Y₁₂Ta₂WTcO₂₈ (P2, no. 3); HSE06; calculated band gap Eg: 2.8 eV
Ni₅PdAl₂ (P4/mmm, no. 123); r2SCAN; calculated band gap Eg: 0.0 eV
LiAlMo₂N₄ (Pnnm, no. 58); r2SCAN; calculated band gap Eg: 0.8 eV
Al₁₈AsN₁₇ (Fmm2, no. 42); HSE06; calculated band gap Eg: 2.2 eV
MgAl₂Te₂S₂ (C2, no. 5); HSE06; calculated band gap Eg: 2.5 eV
AsS₂ (C222₁, no. 20); G0W0 with spin-orbit coupling; calculated band gap Eg: 3.0 eV
Ca₃Ga₂As₂Te₂ (R-3m, no. 166); HSE06; calculated band gap Eg: 0.4 eV
Cu₁₆Cd₇PtSi₈Te₈S₂₄ (Cm, no. 8); r²SCANh; calculated band gap Eg: 0.9 eV
RhIrCu2 (P4mm); r2SCAN; calculated band gap Eg: 0.0 eV
Hg₂ReO₅ (P2₁/c, no. 14); r2SCAN; calculated band gap Eg: 2.5 eV
Sm(SeO₄)(OH) (P-1, no. 2); HSE06 (remark: 4f levels left out); calculated band gap Eg: 5.5 eV
Hf₃Ge₂N₂ (P-3m1, no. 164); r2SCAN; calculated band gap Eg: 0.0 eV
antifluorite sodium monoxide; r²SCAN+rVV10; calculated band gap Eg: 2.7 eV
MgNiGeO₄ (Imma, no. 74); HSE06; calculated band gap Eg: 4.2 eV
BiAlHf₂Ti₄O₁₆ (P2/c, no. 13); r²SCAN+rVV10; calculated band gap Eg: 2.1 eV
BaDyAgSe₃ (Cmcm, no. 63); HSE06 (remark: 4f levels left out); calculated band gap Eg: 2.1 eV